Calculations on hexagonal NiTi$_2$Zr$_3$Sb$_3$ (P6$_3$/mcm, no. 193) with r2SCAN yield a net moment of 0.00 μB per atom. With r2SCAN, we obtain for Na3CuGa4Si8O24 (P2) a net moment of 0.00 μB per atom.